Compound & Case & Functional & Remark & Stiffened longitudinal acoustic velocity along c [km s⁻¹] \\
\hline
Zr-doped wurtzite AlN with Zr on 6.25% of cation sites and charge-compensating vacancies on 2.08% of cation sites & (0001) epitaxial film, +2% biaxial strain, alloy modeled by one Al$_{44}$Zr$_{3}$N$_{48}$ SQS & r²SCAN & not checked against measurements & 9.77 \\
indium-doped wurtzite AlN, 25% of cation sites, column-ordered along the c direction & σ = 0, Al$_{36}$In$_{12}$N$_{48}$ supercell & r²SCAN & - & 8.95 \\
wurtzite-structure GaN containing 8.33 at.% lithium and 8.33 at.% niobium relative to total cations & unstressed, disorder represented by a single Ga$_{40}$Li$_{4}$Nb$_{4}$N$_{48}$ quasirandom cell & r²SCAN & not checked against measurements & 7.13 \\
wurtzite-structure AlN containing 8.33 at.% calcium and 4.17 at.% vanadium relative to total cations & unstressed, disorder represented by a single Al$_{42}$Ca$_{4}$V$_{2}$N$_{48}$ quasirandom cell & r²SCAN & - & 10.08 \\